We ran DFT (r2SCAN) on Pt3Th3Sb4 in I-43d and found that its formation energy per atom is -1.27 eV per atom.
When Fe3MoB2 in Fmm2 is calculated with DFT (r2SCAN), the net spin moment is 0.00 μ_B/atom.
We ran hybrid DFT (HSE06) on BaCuF4 in Cmcm and found that its maximum atomic magnetic moment μ_max is 0.81 μ_B, its spontaneous magnetization is 0.00 T and its energy change from FM to the most stable non-FM ordering is -27 meV per magnetic atom.
We ran r2SCAN+U on CsFeO2 in C2/c and found that its net spin moment is 0.00 μ_B/atom.